DFT results

β-SiC, V_C center, spin state with total moment 0 μB for defect charge +2 and 1 μB for defect charge +1
functional: r²SCAN
remark: from an extrapolated curve; such barriers missed their lab check, and real ones can be far lower
classical electron trapping barrier from configuration-coordinate potential energy curves, defect charge +2 before capture: 0.00 eV
Marcus barrier for electron capture in charge state +2: 0.00 eV
E_b (Marcus), hole capture, q = +1: 0.32 eV

monoclinic HfO2 [P21/c], Ti on Hf's site next to interstitial N, net spin 0 μB at charge +1 and 1 μB at charge 0, in a metastable form at charge +1
functional: DD-r²SCAN
remark: a lower electronic state was found; one charge is never the lowest (negative U); such barriers missed their lab check, and real ones can be far lower
classical electron trapping barrier from configuration-coordinate potential energy curves, defect charge +1 before capture: 2.46 eV
Marcus barrier for electron capture in charge state +1: 1.98 eV

wurtzite GaN, Be_Ga-F_N complex, spin state with total moment 1 μB for defect charge 0 and 0 μB for defect charge -1
functional: r²SCAN
remark: one charge is never the lowest (negative U); such barriers missed their lab check, and real ones can be far lower
classical electron trapping barrier from configuration-coordinate potential energy curves, defect charge 0 before capture: 0.15 eV
Marcus barrier for electron capture in charge state 0: 0.13 eV
E_b (Marcus), hole capture, q = -1: 0.36 eV

β-Ga2O3 [C2/m], F_O-V_Ga complex, Ga site with 4 O neighbours at a mean 1.84 Å and O site with 3 Ga neighbours at a mean 1.91 Å, magnetic moment 1 μ_B at q = -1 and 0 μ_B at q = -2, metastable configuration at q = -1
functional: DD-r²SCAN
remark: the host also self-traps holes; from an extrapolated curve; such barriers missed their lab check, and real ones can be far lower
classical barrier to hole trapping by the defect in charge state -2, from configuration-coordinate curves: 0.23 eV